* cubic NaCu3TiTe4 [P-43m, no. 215]: r2SCAN+rVV10 electrons per atom (filled shells, Cu 3d) 9.8, band centre from the valence band top (filled shells, Cu 3d) -2.11 eV, electrons per atom (filled shells, Ti 3d) 2.9, band centre from the valence band top (filled shells, Ti 3d) -2.17 eV, electrons per atom (filled shells, Te 5s) 1.8, band centre from the valence band top (filled shells, Te 5s) -11.30 eV
* cubic LaY6Se8 [Fm-3m, no. 225]: r2SCAN+rVV10 electrons per atom (filled shells, La 5d) 2.1, electrons per atom (filled shells, La 4f) 0.2, band centre from the Fermi level (filled shells, La 4f) -2.98 eV, electrons per atom (filled shells, Y 4d) 2.1, electrons per atom (filled shells, Se 4p) 4.6, band centre from the Fermi level (filled shells, Se 4p) -4.65 eV
* trigonal KUVCl6 [P-31c, no. 163]: r2SCAN+U+rVV10 electrons per atom (filled shells, V 3d) 3.6, band centre from the valence band top (filled shells, V 3d) -2.23 eV, electrons per atom (filled shells, Cl 3p) 5.5, band centre from the valence band top (filled shells, Cl 3p) -4.87 eV
* orthorhombic Mn5Ga3 [Cmmm, no. 65]: r2SCAN electrons per atom (filled shells, Mn 3d) 5.7, band centre from the Fermi level (filled shells, Mn 3d) -2.63 eV, electrons per atom (filled shells, Ga 4s) 1.2, band centre from the Fermi level (filled shells, Ga 4s) -7.06 eV, electrons per atom (filled shells, Ga 4p) 2.7, band centre from the Fermi level (filled shells, Ga 4p) -3.54 eV
* tetragonal La4Mo2O11 [P42/n, no. 86]: r2SCAN+U electrons per atom (filled shells, O 2p) 4.8, band centre from the valence band top (filled shells, O 2p) -3.04 eV
* HfGe [Fm-3m]: r2SCAN electrons per atom (filled shells, Hf 5d) 3.0, band centre from the Fermi level (filled shells, Hf 5d) -2.77 eV, electrons per atom (filled shells, Ge 4s) 1.3, band centre from the Fermi level (filled shells, Ge 4s) -8.95 eV, electrons per atom (filled shells, Ge 4p) 3.1, band centre from the Fermi level (filled shells, Ge 4p) -2.75 eV
* monoclinic ScPtGaGe [C2/m, no. 12]: r2SCAN electrons per atom (filled shells, Ga 4p) 2.3, band centre from the Fermi level (filled shells, Ga 4p) -4.09 eV, electrons per atom (filled shells, Ge 4s) 1.4, band centre from the Fermi level (filled shells, Ge 4s) -9.71 eV, electrons per atom (filled shells, Ge 4p) 2.9, band centre from the Fermi level (filled shells, Ge 4p) -4.46 eV
* tetragonal Mg5In4Ga [P4/mmm, no. 123]: r2SCAN electrons per atom (filled shells, Ga 4p) 2.8, band centre from the Fermi level (filled shells, Ga 4p) -2.90 eV
* orthorhombic Ru2Ge3: r2SCAN electrons per atom (filled shells, Ru 4d) 7.5, band centre from the valence band top (filled shells, Ru 4d) -2.75 eV, electrons per atom (filled shells, Ge 4s) 1.4, band centre from the valence band top (filled shells, Ge 4s) -8.90 eV, electrons per atom (filled shells, Ge 4p) 2.5, band centre from the valence band top (filled shells, Ge 4p) -4.00 eV
* monoclinic Rh3Ir2 [P21/m, no. 11]: r2SCAN electrons per atom (filled shells, Rh 4d) 8.1, band centre from the Fermi level (filled shells, Rh 4d) -3.25 eV, electrons per atom (filled shells, Ir 5d) 7.8, band centre from the Fermi level (filled shells, Ir 5d) -3.80 eV
* orthorhombic Ni5Ag3 [Cmmm, no. 65]: r2SCAN electrons per atom (filled shells, Ni 3d) 8.9, band centre from the Fermi level (filled shells, Ni 3d) -1.53 eV, electrons per atom (filled shells, Ag 4d) 9.8, band centre from the Fermi level (filled shells, Ag 4d) -5.20 eV
* orthorhombic Na3GaP2 [Ibam, no. 72]: r2SCAN electrons per atom (filled shells, Ga 4s) 1.0, band centre from the valence band top (filled shells, Ga 4s) -6.74 eV, electrons per atom (filled shells, Ga 4p) 2.0, electrons per atom (filled shells, P 3p) 4.3, band centre from the valence band top (filled shells, P 3p) -1.50 eV
* tetragonal Tl2AgCuCl6 [I4/mmm, no. 139]: r2SCAN+U+rVV10 electrons per atom (filled shells, Tl 6s) 2.0, band centre from the Fermi level (filled shells, Tl 6s) -3.41 eV, electrons per atom (filled shells, Tl 6p) 0.7, electrons per atom (filled shells, Ag 4d) 9.5, band centre from the Fermi level (filled shells, Ag 4d) -3.61 eV, electrons per atom (filled shells, Cu 3d) 9.4
* tetragonal YPd2Ga2 [I4/mmm, no. 139]: r2SCAN electrons per atom (filled shells, Ga 4p) 2.2, band centre from the Fermi level (filled shells, Ga 4p) -3.39 eV
* monoclinic Sc6Sn2BiTe3 [C2/m, no. 12]: r2SCAN+rVV10 electrons per atom (filled shells, Te 5p) 4.7, band centre from the Fermi level (filled shells, Te 5p) -4.15 eV
* rhombohedral Y3Ag4InS8 [R-3m, no. 166]: r2SCAN+rVV10 electrons per atom (filled shells, Ag 4d) 9.9, band centre from the valence band top (filled shells, Ag 4d) -2.91 eV, electrons per atom (filled shells, Y 4d) 1.8, electrons per atom (filled shells, In 5s) 1.0, band centre from the valence band top (filled shells, In 5s) -6.15 eV, electrons per atom (filled shells, In 5p) 1.5
* monoclinic C4H9Br3FMnN [P21, no. 4]: r2SCAN+rVV10 electrons per atom (filled shells, C 2p) 2.8, band centre from the valence band top (filled shells, C 2p) -5.80 eV, electrons per atom (filled shells, Br 4p) 5.6, band centre from the valence band top (filled shells, Br 4p) -2.08 eV, electrons per atom (filled shells, F 2p) 5.4, band centre from the valence band top (filled shells, F 2p) -5.21 eV
* monoclinic MgCdP2O7 [C2, no. 5]: r2SCAN electrons per atom (filled shells, Cd 4d) 9.9, band centre from the valence band top (filled shells, Cd 4d) -6.05 eV, electrons per atom (filled shells, P 3p) 1.1, band centre from the valence band top (filled shells, P 3p) -5.41 eV, electrons per atom (filled shells, O 2p) 5.1, band centre from the valence band top (filled shells, O 2p) -2.96 eV
* orthorhombic La2ScAg [Imm2, no. 44]: r2SCAN electrons per atom (filled shells, La 5d) 2.5, band centre from the Fermi level (filled shells, La 5d) -1.05 eV, electrons per atom (filled shells, La 4f) 0.1, band centre from the Fermi level (filled shells, La 4f) -0.69 eV, electrons per atom (filled shells, Sc 3d) 1.6, band centre from the Fermi level (filled shells, Sc 3d) -0.81 eV
* hexagonal Ti4AuC2Bi [P-6m2, no. 187]: r2SCAN electrons per atom (filled shells, Bi 6s) 1.7, band centre from the Fermi level (filled shells, Bi 6s) -12.07 eV, electrons per atom (filled shells, Bi 6p) 3.5
* monoclinic Y2Sc4C3Bi3 [C2/c, no. 15]: r2SCAN electrons per atom (filled shells, Y 4d) 2.0, electrons per atom (filled shells, Sc 3d) 1.7, electrons per atom (filled shells, C 2p) 3.5, band centre from the Fermi level (filled shells, C 2p) -2.22 eV, electrons per atom (filled shells, Bi 6s) 1.7, band centre from the Fermi level (filled shells, Bi 6s) -11.40 eV
* BaPdCu [P-6m2]: r2SCAN electrons per atom (filled shells, Ba 5p) 6.0, band centre from the Fermi level (filled shells, Ba 5p) -13.57 eV, electrons per atom (filled shells, Pd 4d) 9.6, band centre from the Fermi level (filled shells, Pd 4d) -2.62 eV, electrons per atom (filled shells, Cu 3d) 9.8, band centre from the Fermi level (filled shells, Cu 3d) -2.54 eV
* orthorhombic Ca3Pd7P2 [Cmmm, no. 65]: r2SCAN electrons per atom (filled shells, Pd 4d) 9.4, band centre from the Fermi level (filled shells, Pd 4d) -3.19 eV, electrons per atom (filled shells, P 3p) 3.8, band centre from the Fermi level (filled shells, P 3p) -4.56 eV
* orthorhombic CsMgNpF6 [Imma, no. 74]: r2SCAN+U electrons per atom (filled shells, F 2p) 5.7, band centre from the valence band top (filled shells, F 2p) -5.37 eV